Calculated properties

HSE06 on r2SCAN geometries gives a Zn atom (neighbours O at 1.86, 1.90 and 2.00 Å; nearest metal Ga at 3.03 Å; 2.63 Å from the defect) at interstitial H (charge +1; as a hydroxyl; nearest metals Zn at 2.4 Å, Zn at 2.6 Å, In at 2.7 Å, Ga at 3.0 Å and In at 3.0 Å) in amorphous InGaZnO4 quenched at 270 K/ps (remark: such values missed their lab check; a learned potential made the glass; includes a lasting rearrangement of the glass) a ⁶⁷Zn NQCC (C_Q) of 48.1 MHz and an EFG asymmetry parameter η of 0.62.

r2SCAN+rVV10 gives AlMe3 adsorbed on amorphous SiO2 with 4.1 OH per nm² (adsorbed as the whole molecule, 0.69 per square nanometre) (remark: this method missed its lab check; one small patch, and a learned potential made the glass; the surface is metastable, as it has a lower form; at best metastable, as a reacted form is lower in r2SCAN+rVV10) an adsorption energy referenced to half a gas-phase Al2Me6 dimer of -0.59 eV.